Calculated properties

At the r2SCAN shifted to the HSE06 gap level, Na3 Sc2 Se6 Tm1 (space group C2/m) (remark: 4f levels left out) shows a theoretical absorption edge offset above E_g of 0.75 eV, a direct optical absorption onset E_onset at 10 μm⁻¹ of 3.22 eV, a coefficient of direct absorption for 589 nm light of 0.00 per μm and a photovoltaic efficiency limit of a 0.5 μm film from direct optical transitions of 2.5 %.
At the r2SCAN level, Ga3 Mg2 Zn1 (space group Cm) shows an elastic modulus c46 of 6.5 GPa.
At the r2SCAN + spin-orbit coupling level, Br7 Ge2 Rb3 (space group P21/c) shows a r2SCAN+SOC band gap of 3.09 eV.
At the HSE06 level, PrSmBr5 (space group P21/m) (remark: 4f levels left out) shows a theoretical band-gap energy of 0.91 eV.